Computed values

Compound, Symmetry, Case, Theory, Calculated smallest direct gap [eV]
PbSbSe2I, C2/m, at a pressure of 3 GPa, GGA-PBEsol, 0.849